First-principles data

Compound  Symmetry  System  Method  Remark  Formation energy per atom [eV/atom]  observed
BiInPCl  R3m  -  SevenNet-l3i5+D3(BJ) (machine-learned potential)  -  -0.41  -
Cd5Se2Te3  Cm  -  PBE  -  -0.51  -
Ag6AsNO8  P23  -  PBE+D3  doubtful: it includes the strain energy of another functional's geometry  -0.28  -
TiTa2N3  I4/mmm  -  LDA  doubtful: it includes the strain energy of another functional's geometry  -1.60  -
Nb2C  P-3m1  -  LDA  doubtful: it includes the strain energy of another functional's geometry  -0.54  Nb2C (cph metal sublattice): formation enthalpy -195 kJ/mol, or -0.673 eV/atom (298 K)
InGa2AlP4  Cm  -  LDA  doubtful: it includes the strain energy of another functional's geometry  -0.38  -
AlGa2Sb3  Imm2  -  PET-MAD-S 1.6 (machine-learned potential)  -  -0.24  -
CuCsO  Cmcm  -  MACE-MPA-0+D3(BJ) (machine-learned potential)  -  -1.03  -
Bi2Sb4Te9  C2/m  atomically thin sheet, layer number N = 1  PBE+D3(BJ)  -  -0.07  -
Al3GaZn3Mg3O12  Cm  -  LDA  doubtful: it includes the strain energy of another functional's geometry  -2.64  -
Ni2LuB2C  I4/mmm  -  LDA  -  -0.56  -
InAlGa2As2Sb2  Pm  -  PET-OMAD-S (machine-learned potential)  -  -0.19  -
In4PSb3  Cm  -  PBEsol  -  -0.08  -
WTa  Cmmm  -  r2SCAN  -  -0.06  -
NiAs-type VP  -  -  PBEsol  -  -0.91  formation enthalpy -255.2 kJ/mol, or -1.322 eV/atom (298 K, relative to red phosphorus)
Cr2Nb2CN  P21/m  -  MACE-MPA-0 (machine-learned potential)  -  -0.57  -